When Tm3Mg11 (space group Immm, #71) is calculated with r²SCAN, the V/N is 24.6 Å³ per atom.
We ran r²SCAN on Sc3Se3S (space group I4132, #214) (wavelength: 1000, thickness: 10) and found that its color coordinate a* is -9, its colour coordinate b* is -1, its chroma C* is 9, its flat-surface absorptance averaged over the solar spectrum is 69 %, its light transmittance τv of a layer of thickness 10 nm under daylight illumination is 58 % and its energy width of the hyperbolic regime is 0.00 eV.
When Cs6Lu8O12(O2)3 (space group P-1) is calculated with r²SCAN, the calculated minimum direct band gap is 2.34 eV.
We ran r²SCAN on InPb (space group P63/mmc, #194) and found that its theoretical density is 9.22 g/cm³, its cohesive energy (E_coh) is 2.59 eV/atom and its N(EF) is 0.49 per eV per atom.
When CrIr2O6 (space group P42/mnm) is calculated with r2SCAN+U, the theoretical density is 9.49 g/cm³, the energy relative to competing phases is -10 meV/atom and the N(EF) is 0.24 per eV per atom.
We ran r2SCAN+rVV10 on K2TeS2 (space group Cmc21, #36) and found that its shear modulus G is 13 GPa and its Young's modulus (Y) is 33 GPa.
When Ba3Ta6Si4O26 (space group P-62m) (temperature: 300) is calculated with Boltzmann equation in r2SCAN, the average lattice thermal conductivity at room temperature from the Boltzmann transport equation with r2SCAN is 3.52 W/mK, the average frequency-normalised phonon broadening at room temperature at the r2SCAN level is 2.2 % and the relative coherence contribution to the lattice thermal conductivity at room temperature (r2SCAN) is 15 %.
When the (0 1 0) facet of TiW3 (space group Immm, #71) is calculated with r²SCAN, the E_vac − EF is 4.79 eV.
We ran r2SCAN+D4 on Bi2HgS4 (space group C2/m) and found that its V/N is 25.6 Å³ per atom.
When CsTi4Ge2Si2Te4 (space group Cmmm) is calculated with r²SCAN, the bulk modulus is 43 GPa.
When inverse perovskite Ti3InN is calculated with Meep, on r2SCAN, the wire-grid PER at 365 nm is 25.8 dB and the transmittance of the wire-grid polariser at a wavelength of 365 nm is 66 %.
We ran r²SCAN on the (10-11) facet of Ga6ON5 (space group R3m, #160) and found that its surface energy γ is 1.66 J/m2.